{"compound": "orthorhombic AgBiZrS4", "space_group": "Imma", "method": "r2SCAN meta-GGA", "vibrational contribution to the free energy at 50 K [meV atom⁻¹]": 31, "vibrational contribution to the free energy at 100 K [meV atom⁻¹]": 26, "vibrational contribution to the free energy at 200 K [meV atom⁻¹]": 5, "vibrational contribution to the free energy at 298 K [meV atom⁻¹]": -27, "vibrational contribution to the free energy at 600 K [meV atom⁻¹]": -167, "vibrational contribution to the free energy at 1000 K [meV atom⁻¹]": -412}
{"compound": "AgSeO4", "space_group": "C2/c", "method": "r²SCAN and HSE06", "largest ωLO among the polar modes [cm⁻¹]": 890}
{"compound": "orthorhombic Cs2TeOF4", "space_group": "Cmcm", "system": "CB electrons", "method": "HSE06+SOC", "peak τ-scaled power factor σS²/τ at room temperature [×10¹⁰ W/(m K² s)]": 13, "peak τ-scaled power factor σS²/τ at 600 K [×10¹⁰ W/(m K² s)]": 24, "peak τ-scaled power factor σS²/τ at 900 K [×10¹⁰ W/(m K² s)]": 26}
{"compound": "stannite-type Cu2CdGeTe4", "method": "r²SCAN+SOC", "remark": "The undoped crystal's own electrons and holes change the coefficient by 10 μV/K or more up to 10¹⁹ per cm³ at 300 K, up to 10²⁰ at 600 K and up to 10²⁰ at 900 K, and the second set's often at heavier doping and lower temperature too. Those values, of which some even have their sign reversed, hang on the gap, and on giving electrons and holes the same relaxation time. r2SCAN usually makes a gap too narrow. HSE06 gives these bands a gap of 0.48 eV", "intrinsic charge-carrier density (ni, 300 K) [per cm³]": 4.8e+18, "intrinsic charge-carrier density (ni, 600 K) [per cm³]": 1.7e+19, "intrinsic charge-carrier density (ni, 900 K) [per cm³]": 3.9e+19}
{"compound": "rhombohedral Sc6ReO12", "space_group": "R-3", "method": "r2SCAN meta-GGA", "highest phonon frequency ω_max [cm⁻¹]": 813, "average phonon wavenumber [cm⁻¹]": 371, "Debye temperature θD from the average phonon frequency [K]": 712, "largest gap in the vibrational density of states (VDOS) [cm⁻¹]": 59, "phonon zero-point energy EZP [meV atom⁻¹]": 69.0, "specific heat at constant volume at 298 K [J g⁻¹ K⁻¹]": 0.553}
{"compound": "monoclinic InRuO4", "space_group": "P21/c", "method": "r2SCAN meta-GGA", "remark": "without LO-TO splitting", "highest-frequency Γ mode without LO–TO splitting [cm⁻¹]": 748}
{"compound": "triclinic ZnInF4", "space_group": "P1", "method": "r2SCAN meta-GGA", "piezoelectric stress coefficient e33 maximized over crystal orientation [C m⁻²]": 0.81, "piezoelectric coefficient d33 maximized over crystal orientation [pC/N]": 8.6, "maximum piezoelectric strain constant in shear [pC/N]": 18.6, "magnitude of the hydrostatic piezoelectric coefficient dh [pC/N]": 6.8, "longitudinal g_max [mV m/N]": 49.7, "highest thickness coupling coefficient k_t² [%]": 3.5}
{"compound": "rhombohedral RhF3", "space_group": "R-3c", "method": "r2SCAN meta-GGA", "Froehlich coupling parameter of the electron polaron": 0.923, "polaronic binding energy of a conduction electron [meV]": 69, "electron-polaron mass m_pol [m_e]": 3.8, "Fröhlich coupling constant α for holes": 0.838, "binding energy E_pol of a hole polaron [meV]": 63, "m* (hole polaron) [m_e]": 3.5}